First-principles data

transition-state theory on r²SCAN+rVV10 run on bare Cu(111), reaction HfCp(NMe2)3 → Hf(NMe2)3* + C5H5* (HfCp(NMe2)3 = (cyclopentadienyl)tris(dimethylamido)hafnium), 0.88 nm² cell, gas at 10 Pa (remark: this method missed its lab check on sticking probabilities; a lower path may exist; crowded by its periodic images; with estimated vibrations) finished: base-10 logarithm of the Arrhenius A factor for reaction from the adsorbed precursor state in s⁻¹ at 250 °C = 12.0, log10(k/s⁻¹) from the adsorbed state at 250 °C = 1.0